Computed values

the gas-phase dissociative ionization e⁻ + InEt2(hmds) → InEt(hmds) + C2H5⁺ + 2 e⁻ (hmds: bis(trimethylsilyl)amido) was studied in r²SCAN-D4//ωB97X-D3(BJ) (remark: not checked against measurements), where its thermochemical threshold Eth(0 K) equals 10.42 eV.
Within scalar-relativistic r²SCAN, the V–Rh pair (neutral atoms, isolated) (lowest state found, referenced to the free atoms) (remark: not checked against measurements) is found to have a two-body interaction energy at 0.25 Å separation of 10581.0 eV, a two-body interaction energy at 0.3 Å separation of 6939.2 eV, a two-body interaction energy at 0.35 Å separation of 4643.8 eV, a two-body interaction energy at 0.4 Å separation of 3241.5 eV, a two-body interaction energy at 0.45 Å separation of 2329.3 eV and a two-body interaction energy at 0.5 Å separation of 1713.1 eV.